Computed values

- AlNO4 in Pca21, No. 29: r²SCAN+rVV10 mass density 2.77 g/cm³, formation energy ΔEcp relative to the most competing phases 78 meV per atom, energy of cohesion 4.77 eV/atom
- Br2Cl2Re in P2/m, No. 10: HSE06+D3 largest atomic magnetic moment 1.11 μB, net magnetization 0.00 T
- Ag2GeHg2O5 in C2, No. 5: DFT-r2SCAN magnetic moment 0.00 μB per atom
- La4AsO2 in Pnma: r²SCAN+rVV10 mass density 7.00 g/cm³, formation energy ΔEcp relative to the most competing phases 117 meV per atom, energy of cohesion 5.86 eV/atom, N(EF) 0.40 per eV per atom
- Ba2HfN5Re in P4/nmm, No. 129: DFT-r2SCAN heat of formation -1.00 eV/atom
- F8SbV in P-1, No. 2: r²SCAN+rVV10 mean atomic volume 13.7 Å³ per atom
- Ba2CuN3Zr in Pnma, No. 62: DFT-r2SCAN magnetic moment 0.00 μB per atom
- LaN4ScSr3 in P21/c, No. 14: DFT-r2SCAN heat of formation -1.04 eV/atom
- ScCoNiSn in F-43m: DFT-PBEsol bulk modulus B 144 GPa
- Mn2Si in Fm-3m, No. 225: DFT-HSE06 calculated Eg (direct) 1.49 eV
- GeMn2Se5 in P3m1, No. 156: r²SCAN+rVV10 mean atomic volume 21.4 Å³ per atom
- Al2GeSb2 in P63/mmc: r²SCAN+rVV10 heat of formation 0.15 eV/atom
- strontium carbonate in P-62c, No. 190: DFT-r2SCAN mass density 3.18 g/cm³, formation energy ΔEcp relative to the most competing phases 100 meV per atom, energy of cohesion 5.95 eV/atom; vs observed: SrCO3 (strontianite, Pnma): density = 3.8 g/cm³
- Ir2MoO7 in P21/c, No. 14: r²SCAN+rVV10 mass density 8.83 g/cm³, formation energy ΔEcp relative to the most competing phases 44 meV per atom, energy of cohesion 5.50 eV/atom, N(EF) 0.35 per eV per atom
- NaO3Ru in Pnma, No. 62, (120) surface: DFT-r2SCAN E_vac − E_VBM 5.37 eV
- PbSr3Te4 in Pm-3m, No. 221: r²SCAN+rVV10 heat of formation -1.65 eV/atom
- GaMgN3Zn2 in Cm, No. 8: DFT-r2SCAN bulk modulus B 151 GPa
- Mn2Co3Ir in P3m1: DFT-r2SCAN largest atomic magnetic moment 3.60 μB, net magnetization 0.84 T, Fermi-level spin polarization magnitude 36 %, magnetic energy difference ΔE = E_other − EFM (lowest-energy other order) -14 meV per magnetic atom
- Bi2CoCuO6 in P21/m, No. 11: HSE06+D3 mean atomic volume 12.9 Å³ per atom
- B8Zr in R-3m, No. 166: DFT-r2SCAN magnetic moment 0.00 μB per atom
- B7Br6Cl8Fe2N7NiV4 in P1, No. 1: DFT-HSE06 calculated Eg 2.43 eV
- beta-boron oxide in Cmc21, No. 36, gap: G0W0: the Bethe-Salpeter equation (on r²SCAN's bands) lowest singlet exciton binding energy from the Bethe–Salpeter equation 1.327 eV, offset above S1 of the lowest singlet exciton that is not optically dark 20 meV, singlet–triplet energy gap ΔEST 316.8 meV
- Ge3MgMn4 in Cmcm, No. 63: DFT-r2SCAN magnetic moment 0.00 μB per atom
- CsLi3S4Ti in P-43m, No. 215: HSEsol mean atomic volume 27.3 Å³ per atom
- Co2Fe in I4/mmm, No. 139: DFT-r2SCAN heat of formation -0.14 eV/atom
- AsAuClCu4Li2 in P4/nmm, No. 129: DFT-r2SCAN mass density 7.15 g/cm³, formation energy ΔEcp relative to the most competing phases 26 meV per atom, energy of cohesion 3.52 eV/atom, N(EF) 0.31 per eV per atom
- Fe4ScSi2 in Pnnm, No. 58, spin-restricted: DFT-r2SCAN calculated Eg 0.00 eV
- Bi2GeSe5 in Pnma, No. 62: r²SCAN+rVV10 heat of formation -0.37 eV/atom
- La2NiSrTe5 in P21/m, No. 11: DFT-r2SCAN mean atomic volume 32.7 Å³ per atom
- Pd2Zr in I4/mmm, No. 139: DFT-r2SCAN magnetic moment 0.00 μB per atom
- La2O5Sn2 in Cmme, No. 67: r²SCAN+rVV10 magnetic moment 0.00 μB per atom
- Bi3Mn2V in R-3c, No. 167: r²SCAN+rVV10 (remark: the magnetic order is undecided) largest atomic magnetic moment 4.09 μB, net magnetization 0.84 T, Fermi-level spin polarization magnitude 78 %, magnetic energy difference ΔE = E_other − EFM (lowest-energy other order) 1 meV per magnetic atom